Computed values

r²SCAN ΔSCF on r²SCAN+rVV10 geometries gives a surface Si atom (bonded to 3 O, and to F of the adsorbate; 1.2 Å below the adsorbate-free surface's top heavy atom) beside reacted BF3 (split into BF2 (on O) and F (on Si)) on a-SiO₂ with OH coverage of 4.1 nm⁻² (adsorbed at an areal density of 0.69/nm²) (remark: its lab check passed, but had no case like this; one small patch, and a learned potential made the glass; the surface is metastable, as it has a lower form; other products may be lower) a Si 2p3/2 binding energy (referenced to the vacuum level of the adsorbate-free surface, calibrated to one measured line) of 109.65 eV, a Si 2p3/2 core-level shift with respect to the substrate line of 0.79 eV, a ΔBE_initial(Si 2p3/2) vs. substrate peak of 0.38 eV and a ΔBE_final(Si 2p3/2) vs. substrate peak of 0.41 eV.